Calculated properties

Q: What does PBEsol give for Co-site Cu (16-fold site) in HfCo5 [F-43m] (substitution level 1/20)?
A: The electronic DOS in a window of about ±0.4 eV centered on the Fermi energy is 1.337 states/eV per atom, the near-EF spin polarization is -63.70 %, the M_tot per cell is 23.68 μ_B and the highest spin moment of any atom is 1.635 μ_B.

Q: What does GW (G0W0 from r2SCAN) give for InAl3P3As [Cm]?
A: The calculated Eg^dir is 2.437 eV.

Task: estimate the MS1 result for the (0 1 0) TiCoP surface [Pnma] (3.5-Å-thick slab).
Answer: work function φ 4.31 eV

Q: What does HSE06 give for the (1 0 0) Nb2MoGa2 surface [P4/mbm] (6.7-Å-thick slab)?
A: The calculated band gap is 0.00 eV.

Q: What does PBEsol give for the (11-20) surface of corundum-type In2O3 [R-3c] (5.5 Å film)?
A: The surface energy per unit area is 1.31 J/m².

Q: What does r2SCAN+SOC give for the (100) surface of V5Ga3 [I-4m2] (7.3 Å film) (remark: doubtful: it includes the strain energy of another functional's geometry)?
A: The surface energy per unit area is 2.35 J/m².

Q: What does LDA give for the (1 1 0) CoNi4 surface [I4/m] (11.6-Å-thick slab)?
A: The electronic DOS in a window of about ±0.2 eV centered on the Fermi energy is 1.471 states/eV per atom, the near-EF spin polarization is -76.92 % and the highest spin moment of any atom is 1.685 μ_B.

Task: estimate the HSE06 result for Sr5InGa5 [P-6m2].
Answer: electronic DOS in a window of about ±0.4 eV centered on the Fermi energy 0.467 states/eV per atom